Task: estimate the r2SCAN+rVV10//rev-vdW-DF2 result for the reaction IrCp(CO)2* + O* → Ir(cyclo[CCHCHCHCH])(CO)2* + OH* on Ir(100) (remark: this method puts whole depositions too far uphill; an adsorbate's ring lies on the surface, and has nearly left its metal).
Answer: Δ<sub>r</sub>E for separately adsorbed species -0.73 eV

Q: What does hybrid DFT (HSE06) give for substitutional Mn on the Al site (Mn<sub>Al</sub>) in AlN (aluminum nitride) (charge +2, spin 1, about C3v symmetry, nucleus: N with 1 Mn at 1.80 Å and 3 Al at 1.98 to 2.00 Å, 1.8 Å from the atom with the most spin, mean of 3 alike)?
A: The integrated p spin density inside the atomic PAW sphere is -0.056 electrons.